Calculated properties

BrNpO in R-3m, #166; r²SCAN+rVV10; effective mass of electrons: 1.50 m0
Ag2Al2MgSr in P-3m1, #164; r²SCAN; λ_dip (reflectance): 570 nm; reflectance at the local minimum of the reflection spectrum: 50 %
Fe4GaHf in F-43m, #216; r²SCAN; ε1 at 633 nm: 1.1; imaginary part of the dielectric constant at a wavelength of 633 nm: 23
CeRh in Cmcm, #63; r²SCAN; nearest-neighbour bond length d(Ce–Rh): 2.78 Å